1. Ga3NAs2 [P3m1, #156]: SCAN D(E) averaged from about 0.2 eV below to about 0.2 eV above EF 0.092 states/eV per atom
2. Ti-W-Ru compound TiWRu2 [P4/mmm, #123]: DFT (PBEsol) D(E) averaged from about 0.2 eV below to about 0.2 eV above EF 0.686 states/eV per atom, Fermi velocity averaged over the Fermi surface 4.755 10⁵ m/s, G_VRH 118.6 GPa, VRH-averaged elastic modulus E 311.9 GPa, C11 481.3 GPa, C12 149.2 GPa
3. NbSn2S6 [P-3m1], at 4 GPa: r2SCAN+rVV10 D(E) averaged from about 0.2 eV below to about 0.2 eV above EF 0.245 states/eV per atom
4. Ni-Cu-Al compound NiCu5Al2 [R-3m, #166]: BLYP D(E) averaged from about 0.2 eV below to about 0.2 eV above EF 0.344 states/eV per atom
5. HfMoSe10, sheet: DFT (LDA) D(E) averaged from about 0.2 eV below to about 0.2 eV above EF 0.400 states/eV per atom
6. WGe2 (tungsten germanide) [I4/mmm, #139], +4.5% shear strain between [100] and [001]: rSCAN D(E) averaged from about 0.2 eV below to about 0.2 eV above EF 0.228 states/eV per atom, Fermi velocity averaged over the Fermi surface 4.943 10⁵ m/s
7. WIrO6 (tungsten iridium oxide) [P4/mmm, #123]: DFT (r2SCAN) D(E) averaged from about 0.2 eV below to about 0.2 eV above EF 0.393 states/eV per atom
8. InGa2Sb2As [P3m1, #156]: DFT (PBE) D(E) averaged from about 0.2 eV below to about 0.2 eV above EF 0.069 states/eV per atom
9. Cr3Si (chromium silicide) [Pm-3n, #223], +6.75% shear strain between [110] and [001]: DFT (r2SCAN) D(E) averaged from about 0.2 eV below to about 0.2 eV above EF 0.655 states/eV per atom, total energy per atom referenced to zero strain 25.07 meV atom⁻¹, shear component of the stress tensor 10.54 GPa
10. CoAl [P-6m2]: DFT (PBEsol) D(E) averaged from about 0.2 eV below to about 0.2 eV above EF 0.666 states/eV per atom, Fermi velocity averaged over the Fermi surface 4.407 10⁵ m/s, near-EF spin polarization -11.64 %, largest atomic spin magnetic moment 0.626 Bohr magnetons
11. MoNiCuAl [Pmmm], -1% biaxial strain in the (001) plane: AM05 D(E) averaged from about 0.2 eV below to about 0.2 eV above EF 1.019 states/eV per atom, Fermi velocity averaged over the Fermi surface 2.619 10⁵ m/s
12. Mn2Ir4HgGe (manganese iridium mercury germanide) [R-3m, #166], -1.5% biaxial strain in the (0001) plane: DFT (PBE) D(E) averaged from about 0.2 eV below to about 0.2 eV above EF 0.573 states/eV per atom, near-EF spin polarization 86.51 %, largest atomic spin magnetic moment 3.358 Bohr magnetons, total energy per atom referenced to zero strain 7.790 meV atom⁻¹, mean in-plane stress (negative in compression) -5.656 GPa
13. NiTe (nickel telluride), 2D form, +2.4% biaxial strain in its plane: RPBE D(E) averaged from about 0.2 eV below to about 0.2 eV above EF 0.918 states/eV per atom
14. rock-salt YS [Fm-3m], at 1 GPa: DFT (PBEsol) D(E) averaged from about 0.2 eV below to about 0.2 eV above EF 0.432 states/eV per atom, Fermi velocity averaged over the Fermi surface 9.111 10⁵ m/s, isotropically averaged Drude plasma energy 7.014 eV, ρ0λ averaged over transport directions 9.689 10⁻¹⁶ Ω m²
15. Co6ZnGeC2 [P4/mmm, #123]: DFT (r2SCAN) D(E) averaged from about 0.2 eV below to about 0.2 eV above EF 0.599 states/eV per atom
16. SnGePb6 [P-42m, #111]: DFT (LDA) D(E) averaged from about 0.2 eV below to about 0.2 eV above EF 0.261 states/eV per atom
17. TaSiC2 [P63mc, #186], +4.5% uniaxial strain along [1-100], other dimensions held: DFT (PBE) D(E) averaged from about 0.2 eV below to about 0.2 eV above EF 0.365 states/eV per atom, total energy per atom referenced to zero strain 27.25 meV atom⁻¹, uniaxial stress (tension positive) 15.09 GPa
18. NiSiC [F-43m]: DFT (r2SCAN) D(E) averaged from about 0.2 eV below to about 0.2 eV above EF 0.270 states/eV per atom, Fermi velocity averaged over the Fermi surface 4.883 10⁵ m/s
19. NbSeTe, sheet: DFT (PBE) D(E) averaged from about 0.2 eV below to about 0.2 eV above EF 1.032 states/eV per atom, average in-plane Young's modulus Y2D 68.90 N/m
20. L12 Ni3Fe [Pm-3m, #221]: SCAN D(E) averaged from about 0.2 eV below to about 0.2 eV above EF 0.575 states/eV per atom, Fermi velocity averaged over the Fermi surface 3.982 10⁵ m/s, near-EF spin polarization -54.91 %, largest atomic spin magnetic moment 3.163 Bohr magnetons [measured: ordered moment = 2.99 μB (Cu3Au type, for Fe, ordered state)]
21. WCoPtNi [Pmmm], -0.8% biaxial strain in the (001) plane: DFT (PBE) D(E) averaged from about 0.2 eV below to about 0.2 eV above EF 1.291 states/eV per atom, Fermi velocity averaged over the Fermi surface 2.281 10⁵ m/s
22. HfSTe [R3m, #160], on the lattice of MoSTe: DFT (LDA) D(E) averaged from about 0.2 eV below to about 0.2 eV above EF 0.860 states/eV per atom, Fermi velocity averaged over the Fermi surface 3.361 10⁵ m/s
23. HfTaSe2Te2, 2D form: DFT (PBEsol) D(E) averaged from about 0.2 eV below to about 0.2 eV above EF 0.454 states/eV per atom
24. Au2CoAl [P3m1], at 2.5 GPa: optB88-vdW D(E) averaged from about 0.2 eV below to about 0.2 eV above EF 0.633 states/eV per atom, Fermi velocity averaged over the Fermi surface 3.875 10⁵ m/s, near-EF spin polarization -31.79 %, largest atomic spin magnetic moment 1.056 Bohr magnetons